{"formula": "cubic copper(111) on top of cubic lead sulfide (100)", "xc": "r2SCAN+rVV10 with HSE06 band edges", "remark": "this method failed a lab check: a barrier's change between two metals on one substrate", "barrier height ΦBp [eV]": 0.588}
{"formula": "BeNb electrode on hafnium oxide", "xc": "r2SCAN with HSE06 band edges", "remark": "a learned potential made the glass; doubtful", "barrier height ΦBp [eV]": 4.26}
{"formula": "Al0.8Ca0.2O1.4/gallium nitride insulator-semiconductor interface", "xc": "r2SCAN with hybrid band edges", "remark": "a learned potential made the glass", "hole injection barrier [eV]": 1.29}
{"formula": "Al0.7Er0.3O1.5/4H-SiC insulator-semiconductor interface", "xc": "r2SCAN with hybrid band edges", "remark": "a learned potential made the glass; 4f levels left out", "hole injection barrier [eV]": 2.60}
{"formula": "amorphous Al0.5Zr0.5O1.07N0.46 on GaN", "xc": "r2SCAN with hybrid band edges", "remark": "a learned potential made the glass", "hole injection barrier [eV]": 0.116}
{"formula": "Ru3Ga on amorphous SiO2", "xc": "r2SCAN with HSE06 band edges", "remark": "a learned potential made the glass; doubtful", "barrier height ΦBp [eV]": 4.65}
{"formula": "amorphous Nb0.8Ca0.2O2.2 on GaN", "xc": "r2SCAN with hybrid band edges", "remark": "a learned potential made the glass", "hole injection barrier [eV]": 1.30}
{"formula": "PtSn electrode on hafnium oxide", "xc": "r2SCAN with HSE06 band edges", "remark": "a learned potential made the glass; doubtful", "barrier height ΦBp [eV]": 3.44}
{"formula": "Ba0.5Nb0.5O1.27N0.32/4H-SiC insulator-semiconductor interface", "xc": "r2SCAN with hybrid band edges", "remark": "a learned potential made the glass", "hole injection barrier [eV]": 1.73}
{"formula": "TlW electrode on zirconia", "xc": "r2SCAN with HSE06 band edges", "remark": "a learned potential made the glass; doubtful", "barrier height ΦBp [eV]": 3.83}
{"formula": "Ru3W electrode on hafnium silicate", "xc": "r2SCAN with HSE06 band edges", "remark": "a learned potential made the glass; doubtful", "barrier height ΦBp [eV]": 4.23}
{"formula": "orthorhombic ditungsten carbide (101) on top of cubic lead sulfide (111)", "xc": "r2SCAN+rVV10 with HSE06 band edges", "remark": "this method failed a lab check: a barrier's change between two metals on one substrate", "barrier height ΦBp [eV]": 0.775}
{"formula": "BaTi on amorphous Al2O3", "xc": "r2SCAN with HSE06 band edges", "remark": "a learned potential made the glass; doubtful", "barrier height ΦBp [eV]": 5.11}
{"formula": "cubic HoHg(110) on top of rhombohedral bismuth selenide (0001)", "xc": "r2SCAN+rVV10 with HSE06 band edges", "remark": "this method failed a lab check: a barrier's change between two metals on one substrate; 4f levels left out", "barrier height ΦBp [eV]": 1.13}
{"formula": "Cu3Ni on amorphous SiO2", "xc": "r2SCAN with HSE06 band edges", "remark": "a learned potential made the glass; doubtful", "barrier height ΦBp [eV]": 5.08}
{"formula": "Mg3Au electrode on silica", "xc": "r2SCAN with HSE06 band edges", "remark": "a learned potential made the glass; doubtful", "barrier height ΦBp [eV]": 5.89}
{"formula": "OsRu electrode on zirconia", "xc": "r2SCAN with HSE06 band edges", "remark": "a learned potential made the glass; doubtful", "barrier height ΦBp [eV]": 3.40}
{"formula": "Mo3Ir electrode on silica", "xc": "r2SCAN with HSE06 band edges", "remark": "a learned potential made the glass; doubtful", "barrier height ΦBp [eV]": 4.97}
{"formula": "Ca3Ni electrode on hafnium oxide", "xc": "r2SCAN with HSE06 band edges", "remark": "a learned potential made the glass; doubtful", "barrier height ΦBp [eV]": 4.61}
{"formula": "tetragonal copper dialuminide (110) on top of monoclinic bismuth diselenide (100)", "xc": "r2SCAN+rVV10 with HSE06 band edges", "remark": "this method failed a lab check: a barrier's change between two metals on one substrate", "barrier height ΦBp [eV]": 0.671}
{"formula": "Ta3Cr electrode on zirconia", "xc": "r2SCAN with HSE06 band edges", "remark": "a learned potential made the glass; doubtful", "barrier height ΦBp [eV]": 4.02}
{"formula": "Ru3Ti electrode on silica", "xc": "r2SCAN with HSE06 band edges", "remark": "a learned potential made the glass; doubtful", "barrier height ΦBp [eV]": 5.01}
{"formula": "BaMo electrode on alumina", "xc": "r2SCAN with HSE06 band edges", "remark": "a learned potential made the glass; doubtful", "barrier height ΦBp [eV]": 5.07}
{"formula": "lead iodide monolayer in contact with nickel(100)", "xc": "r2SCAN+rVV10 with HSE06 band edges", "remark": "the sheet didn't stay whole; this method failed a lab check: a barrier's change between two contacts, against spectra", "barrier height ΦBp [eV]": 1.42}
{"formula": "cubic aluminum(100) on top of cubic lead telluride (100)", "xc": "r2SCAN+rVV10 with HSE06 band edges", "remark": "this method failed a lab check: a barrier's change between two metals on one substrate", "barrier height ΦBp [eV]": 0.616}
{"formula": "Au3Ir electrode on alumina", "xc": "r2SCAN with HSE06 band edges", "remark": "a learned potential made the glass; doubtful", "barrier height ΦBp [eV]": 3.29}
{"formula": "tetragonal molybdenum disilicide (101) on top of rhombohedral Ge4As2Te7(0001)", "xc": "r2SCAN+rVV10 with HSE06 band edges", "remark": "this method failed a lab check: a barrier's change between two metals on one substrate", "barrier height ΦBp [eV]": 0.0965}
{"formula": "Be3Ti electrode on alumina", "xc": "r2SCAN with HSE06 band edges", "remark": "a learned potential made the glass; doubtful", "barrier height ΦBp [eV]": 4.66}
{"formula": "palladium electrode on zirconia", "xc": "r2SCAN with HSE06 band edges", "remark": "a learned potential made the glass; doubtful", "barrier height ΦBp [eV]": 2.94}
{"formula": "CuTa electrode on hafnium oxide", "xc": "r2SCAN with HSE06 band edges", "remark": "a learned potential made the glass; doubtful", "barrier height ΦBp [eV]": 3.95}
{"formula": "bismuth selenide monolayer in contact with vanadium disulfide", "xc": "r2SCAN+rVV10 with HSE06 band edges", "remark": "this method failed a lab check: a barrier's change between two contacts, against spectra", "barrier height ΦBp [eV]": 0.827}
{"formula": "Ta0.6Al0.4O2.1/4H-SiC insulator-semiconductor interface", "xc": "r2SCAN with hybrid band edges", "remark": "a learned potential made the glass", "hole injection barrier [eV]": 2.47}